Simulation summary

## subsurface interstitial O under the Si/Ti-terminated C54-TiSi2(131) surface, axes a < b < c, the most weakly bound atom of an adsorbed layer of 5.4 O atoms/nm² (4 per cell), with the others left on the surface, most stable site 2.15 to 4.3 Å deep
rev-vdW-DF2 results
O vib. freq. (fixed host, min. of 3 modes): 230 cm^-1
O local vibrational mode (LVM) frequency, middle of three, host frozen: 535 cm^-1
largest of the three oxygen vibration frequencies in the rigid-lattice approximation: 578 cm^-1

## CH4 adsorbed on Pt(111), with a quarter layer of O in fcc hollows (2×2), coverage 0.94 per nm², intact
vdW-DF2 results
remark: not checked against measurements
adsorption energy E_ads (negative = exothermic): -0.18 eV

## NiSi in Pnma, added Sn atom, having taken the site of one Ni, which it pushed off
DFT-r2SCAN results
partial charge on tin from Bader analysis: 0.51 e
μ(Sn): 0 Bohr magnetons
relaxation volume: 28.5 Å³
d_min(Sn-Ni): 2.45 Å
d_min(Sn-Si): 2.54 Å

## Ge–Ge bond-breaking reaction of NH4⁺/HF2⁻ with GeH(OH)2-GeH3, a cluster model for germanium, in water, 3 additional explicit water molecules, 1 M preassociated etchant, associative pathway
LC-ωPBE-D3(BJ)/SMD//B3LYP-D4 results
remark: this method missed its lab check
Gibbs free energy of the product complex relative to the separated reactants at 25 °C: -1.7 kJ mol⁻¹

## adsorbed Ru(acac)2(CO)2 → adsorbed Ru(CH3C(O)CHC(CH2)O)(acac)(CO)2 + adsorbed H on Ru(0001) pre-covered by CH3 at 5.0 nm⁻², 1.59 nm² cell, acac: acetylacetonate
r²SCAN+rVV10//rev-vdW-DF2 results
remark: the same calculation in rev-vdW-DF2 missed its lab check on clean surfaces' barriers
activation energy (E_a) relative to the adsorbed reactant state: 0.03 eV
difference in gas-referenced transition-state energy between the covered and clean surfaces (covered − clean): 1.63 eV

## Ir interstitial in a-TiSi2O6, E_F at midgap
HSE06 on r²SCAN geometries results
remark: not checked against measurements; a learned potential made the glass
equilibrium charge state: 1 e

## monoclinic ZrO2, carbon interstitial (C_i), net magnetization 1 μB (q = +3), 0 μB (q = +2), metastable geometry for q = +3
DFT-r2SCAN results
remark: one charge is never the lowest (negative U); the host also self-traps holes; such energies were too low in their lab check
optical ionization energy (vertical) for hole detrapping from charge +3: 1.79 eV

## Ta in Im-3m, Sc on Ta's site
RPBE on r²SCAN geometries results
remark: not checked against measurements
dissolution energy of Sc, referenced to bulk Sc: 0.87 eV